Simulation summary

compound	space group	case	method	electron affinity [eV]
ZrS2I2	P-1	sheet, 2 layers	LDA	4.8
gold thallium sulfide (AuTlS2)	P4/mbm, no. 127	(100) face, 7.4 Å thick layer	PBEsol	4.9
SrBi2O6	P63/mcm	(10-11) surface, 6.6 Å film	HSE06	5.4
(100) ordered Cd0.2Hg0.8S0.4Se0.6 surface	I-4m2, no. 119	6.4 Å thick layer	LDA	4.6
Li2PdI6	P-31m	sheet, 1 layer	rev-vdW-DF2	5.4
(11-20) potassium hexafluoroarsenate surface	R-3m, no. 166	3.7 Å thick layer	r2SCAN+D3(BJ)-ATM	2.9
RhTeCl	C2/m, no. 12	nanosheet, 2 monolayers	rVV10	4.6
cesium beryllium fluoride (CsBeF3)	P212121, no. 19	(001) face, 6.5 Å thick layer	LDA	1.0
calcium silver fluoride (Ca3Ag2F8)	P2/m, no. 10	(100) face, 13.3 Å thick layer	LDA	4.2
Pt2STe3	-	sheet	sX-LDA	4.6
Ge2SnF8	C2/m, no. 12	nanosheet, 2 monolayers	rVV10	4.2
MgSnF6	R-3	(11-20) surface, 5.3 Å film	PBEsol	4.8
(010) Cd3Se2Te surface	Cc, no. 9	11.4 Å thick layer	mTASK	3.2
BaMg2Bi2	I4/mmm	(101) surface, 4.4 Å film	HISS	3.0
Cd2SnO4	Pbam	(010) surface, 9.9 Å film	r2SCAN+rVV10	4.9
Na2PtSe2	Cmc21	(100) surface, 7.4 Å film	r2SCAN	3.3